Calculated properties

Q: What does one-shot HSE06 on r2SCAN+rVV10 orbitals and geometries give for a vacuum-separated ZrO₂ (112) slab containing 8 cation planes and constructed from the tetragonal structure (space group P42/nmc) (top and bottom surfaces each with 1 NH₃ added per 37 Å², Miller indices of the 3.6 × 3.6 × 5.2 Å cell) (remark: this method missed its lab check; it may have no barrier to the lower form; sensitive to the arrangement of H; only metastable; the k-mesh can miss a band edge)?
A: The ionisation energy (from the bulk band edge, face with the higher vacuum level) is 8.13 eV and the ionisation energy (from the bulk band edge, face with the lower vacuum level) is 7.99 eV.